Simulation summary

* orthorhombic Al3AsBiP in No. 44: MACE-MPA-0 (machine-learned potential) volume per atom 25.0 A^3/atom